According to PET-MAD-S 1.6 (machine-learned potential), Pb5Ge2Sn3 (space group Imm2) has a volume of 36 Å^3/atom.
According to DFT (PBEsol), BaAgPSe₄ (space group I4̄, #82) (remark: doubtful: it relaxed to a cell whose proportions differ from the given one's by over 8%) has a volume of 31 Å^3/atom.
According to DFT (LDA), Ni₂SSe₂ (space group R3̄m, #166) (under 6 GPa) has a volume of 15 Å^3/atom.
According to DFT (r2SCAN), Ba₂Pd₃P₃ (space group Immm, #71) has a volume of 21 Å^3/atom.
According to MACE-MPA-0 (machine-learned potential), Co₂NiPt₃ (space group P3m1, #156) has a volume of 14 Å^3/atom.
At the PET-OMat-S (machine-learned potential) level, Fe₅Sn₂Si (space group Cmmm, #65) (remark: not the ground state) shows a volume of 13 Å^3/atom.
According to DFT (r2SCAN), LaMnNP (space group P4/nmm, #129) (remark: doubtful) has a volume of 15 Å^3/atom.
At the PET-OMat-S (machine-learned potential) level, V2Ni5Pd5 (space group Pmmm) shows a volume of 13 Å^3/atom.
At the hybrid DFT (HSE06) level, MoRh₆Ga (space group P4/mmm, #123) (uniaxial strain ε = +1.2% along [100]) shows a volume of 14 Å^3/atom.
At the PET-OMat-S (machine-learned potential) level, InAl₂Ga₂Sb₅ (space group Cc, #9) shows a volume of 31 Å^3/atom.
At the PET-MAD-S 1.6 (machine-learned potential) level, Ru₂As₃P (space group Pm, #6) shows a volume of 16 Å^3/atom.
According to DFT (r2SCAN), MnGe₂ (space group P4/mmm, #123) (ferromagnetic (110) planes stacked antiferromagnetically) has a volume of 16 Å^3/atom.